S7 Se3 W5 (No. 8)
functional: PET-OMat-S+D3(BJ) (machine-learned potential)
isotropic shear modulus μ (Hill approximation): 37.77 GPa
Young's modulus (Voigt–Reuss–Hill average): 93.11 GPa
ν (Hill average): 0.232

S8 Sn1 Ta1 W2 (No. 8), freestanding sheet, 2 layers
functional: DFT-LDA
average DOS within approximately ±0.2 eV of the Fermi level: 0.337 states/eV per atom

Mo3 Ru5 (No. 187)
functional: r2SCAN+D3(BJ)
atomic volume: 14.1 Å³ per atom

Co1 Si2 Zr2 (No. 12), (010) facet, 7.7 Å film
functional: WC
average DOS within approximately ±0.2 eV of the Fermi level: 0.950 states/eV per atom

Ga8P5As3 (P3m1)
functional: r2SCAN meta-GGA
theoretical max. energy gap near EF: 1.273 eV
theoretical HOMO-LUMO gap: 1.273 eV

C15 Nb4 S1 Ta16 (No. 8)
functional: optB88-vdW
average DOS within approximately ±0.4 eV of the Fermi level: 0.364 states/eV per atom

VHf2TaC4 (R-3m)
functional: r2SCAN meta-GGA
atomic volume: 11.2 Å³ per atom

Se3 V2 (No. 11)
functional: r2SCAN meta-GGA
bulk elastic modulus: 48 GPa

V5Ru2Fe (I4/mmm), (100) surface, 10.3 Å film
functional: r2SCAN meta-GGA
average nearest-neighbor distance ⟨dNN⟩: 2.461 Å
vertical distance between the film's topmost and bottommost nuclei: 8.373 Å
minimum interatomic distance: 2.327 Å

Ni2 Sn3 (No. 194), (0001) facet, 18.5 Å film
functional: DFT-LDA
theoretical E_gap: 0.00 eV

Hg2Zn5S6Te (R3m), neutral S vacancy (site 5 of 6), 42-atom cell
functional: HSE06 hybrid DFT
theoretical max. energy gap near EF: 0.606 eV
theoretical HOMO-LUMO gap: 0.606 eV

Al2 Cu1 Ni3 (No. 123), (110) facet, 8.2 Å film
functional: r2SCAN meta-GGA
average DOS within approximately ±0.2 eV of the Fermi level: 0.497 states/eV per atom

Ag2 Cu2 Pd1 (No. 38)
functional: DFT (PBEsol)
atomic volume: 14.1 Å³ per atom

In1 Mg1 Pt2 (No. 139), (100) facet, 4.2 Å film
functional: HSE06 hybrid DFT
remark: doubtful: it includes the strain energy of another functional's geometry
surface energy γ: 1.26 J m-2

CaP (P-62m), Sn substituting for P (site 1 of 2), 1 in 18
functional: mBEEF
theoretical max. energy gap near EF: 0.464 eV
theoretical HOMO-LUMO gap: 0.000 eV

V3Cr5 (Im-3m)
functional: HSE06 hybrid DFT
average DOS within approximately ±0.4 eV of the Fermi level: 0.546 states/eV per atom

Mo1 Nb1 S4 (No. 59), freestanding sheet, 2 layers
functional: DFT-LDA
electron work function: 6.30 eV

In1 Sr4 Zn1 (No. 123), neutral strontium vacancy (V_Sr) (4-fold site), 24-atom cell, from the pure elements
functional: HSE06 hybrid DFT
remark: doubtful: it includes the strain energy of another functional's geometry
formation energy E_f: 1.31 eV

Cs2 Sb1 Tl1 (No. 44), (100) facet, 13.8 Å film
functional: r2SCAN meta-GGA
valence band maximum below the vacuum level: 2.11 eV

Al1 F6 Na1 Tl2 (No. 225), neutral aluminum vacancy (V_Al), 40-atom cell, from the pure elements
functional: HSE06 hybrid DFT
formation energy E_f: 12.80 eV

Re4 Ta2 W1 (No. 12)
functional: PET-OMAD-S (machine-learned potential)
atomic volume: 15.5 Å³ per atom

Ca2Mg2Cu (R-3m), (11-20) surface, 5.2 Å film
functional: r2SCAN meta-GGA
electron work function: 3.03 eV

Y2Au3Ga4Al (C222)
functional: HSE06 hybrid DFT
average DOS within approximately ±0.4 eV of the Fermi level: 0.301 states/eV per atom

Br2 Se1 Sr2 (No. 166)
functional: rVV10
lowest ω_opt(Γ) (< 0 if imaginary): 56.35 cm-1